According to r2SCAN+U, SrCaMnTiO6 in P21 has an electron mass (along c) of 0.38 m_e, an electron mass (along a) of 0.74 m_e and an electron mass (along b) of 0.74 m_e.

At the r2SCAN+rVV10 level, C12H11FO4S in P-1 shows an electron mass (at 23° from a) of 2.1 m_e, an electron mass (at 14° from c) of 4.5 m_e and an electron mass (at 9° from the normal to the ac plane) of 5.9 m_e.

According to r²SCAN, Li3Ag(NO3)4 in R32 has an electron mass (in the ab plane) of 2.0 m_e and an electron mass (along c) of 8.0 m_e.

According to r2SCAN+rVV10, C31H32BrN3O3 in P1 has an electron mass (at 9° from [10−1]) of 12 m_e and an electron mass (at 5° from [101]) of 26 m_e.